Simulation summary

formula; symmetry; case; theory; remark; result
PbGe3Te4; R3m; at 3 GPa; HSE06; -; theoretical band gap 0.68 eV
HfMoZr4N6; Pm; +2.4% uniaxial strain along [001]; HSE06; -; density of states within about 0.4 eV of the Fermi level 0.250 states/eV per atom
CrPdNi6; P4/mmm; -; PET-OMat-S (machine-learned potential); -; bulk modulus 188 GPa
ordered Zn0.5Mg0.5Se; Cm; Pm order; r2SCAN0; -; theoretical band gap 3.73 eV
Pr2Zr2O5S2; I4/mmm; -; PET-OMat-S (machine-learned potential); -; volume 17.9 Å³ per atom
InBAl2N4; P3m1; -; LDA; doubtful: it includes the strain energy of another functional's geometry; energy of formation -0.93 eV per atom
V3AlN2; P63/mmc; -; PBEsol; -; lowest optical phonon at the zone centre (negative if imaginary) 74.03 cm⁻¹
Y2TaN3O; Immm; -; r2SCAN; -; energy of formation -1.97 eV per atom